First-principles data

PtGeS<sub>2</sub>Se (C2/m, no. 12), neutral S<sub>Ge</sub>, 30-atom supercell / r2SCAN+rVV10 / average outward relaxation of the first-neighbor shell around the defect 0.098 Å / largest displacement magnitude among host-lattice atoms 0.633 Å
BaAuSbSe<sub>3</sub> (P2<sub>1</sub>/m, no. 11) / r2SCAN meta-GGA / density of states within about 0.4 eV of the Fermi energy 0.100 states/eV per atom
α-uranium trioxide(10-10) slab (P-3m1, no. 164), d<sub>slab</sub> = 19.5 Å / GGA-PBEsol / valence band maximum below the vacuum level 7.39 eV
BaTa2O6 (P-31m) / r2SCAN meta-GGA (remark: doubtful) / electron effective mass m* 2.24 m0
ordered Cd<sub>0.5</sub>Zn<sub>0.5</sub>O (P2, no. 3), Y<sub>Zn</sub> (site 2 of 2), 1 out of 6 / r2SCAN meta-GGA / ΔE<sub>sub</sub> -4.22 eV
TaMo<sub>5</sub>(11-20) slab (P-3m1, no. 164), d<sub>slab</sub> = 8.9 Å / rev-vdW-DF2 / calculated bandgap energy 0.00 eV
BaBePH (P3m1) / vdW-DF3-opt1 / electron effective mass m* 1.20 m0
ScBiSe<sub>3</sub> (P2<sub>1</sub>/m, no. 11) / WC (remark: doubtful: it includes the strain energy of another functional's geometry) / ΔH<sub>f</sub> -1.07 eV atom⁻¹
SrPt<sub>4</sub>Sb<sub>4</sub>P<sub>2</sub> (Cc, no. 9) / r2SCAN meta-GGA / ΔH<sub>f</sub> -0.73 eV atom⁻¹
IrRh<sub>2</sub>Pt(110) slab (P4/mmm, no. 123), d<sub>slab</sub> = 5.7 Å / GGA-PBEsol / surface energy per unit area 2.81 J m⁻²
Mn<sub>3</sub>Co<sub>3</sub>Si<sub>2</sub>(11-20) slab (R3m, no. 160), d<sub>slab</sub> = 3.9 Å / r2SCAN meta-GGA (remark: doubtful) / spin polarization near the Fermi level -2.43 %
Mg3Pb4S3Se4 (Cm), As substituting for Se (site 4 of 4), 1 in 12 / GGA-PBEsol (remark: doubtful: the moment doesn't fit the electron count, so bands are partly filled on this k-mesh) / total spin moment per cell 0.554 Bohr magnetons / max. atomic spin moment m<sub>s</sub> 0.111 Bohr magnetons